[r2SCAN] GaIn2Ba2 (space group C2/m): Re(ε) at 633 nm = 0.29, optical dielectric constant (imaginary part, 633 nm) = 13
[r2SCAN] Ni3As2Se2 (space group C2/m): Re(ε) at 633 nm = -7.3, optical dielectric constant (imaginary part, 633 nm) = 20
[r2SCAN] ZnPt2 (space group Pnma): Re(ε) at 633 nm = -11, optical dielectric constant (imaginary part, 633 nm) = 27
[r2SCAN] PtBaGe (space group P213): Re(ε) at 633 nm = 5.4, optical dielectric constant (imaginary part, 633 nm) = 13
[r2SCAN] CuIn8 (space group I4/mmm): Re(ε) at 633 nm = -42, optical dielectric constant (imaginary part, 633 nm) = 15
[r2SCAN] Cr2PrSi2C (space group P4/mmm): Re(ε) at 633 nm = 7.1, optical dielectric constant (imaginary part, 633 nm) = 16
[r2SCAN] ZnHf2N (space group R-3m): Re(ε) at 633 nm = 1.7, optical dielectric constant (imaginary part, 633 nm) = 22
[r2SCAN] AlGa2Hf (space group I-4m2): Re(ε) at 633 nm = 15, optical dielectric constant (imaginary part, 633 nm) = 18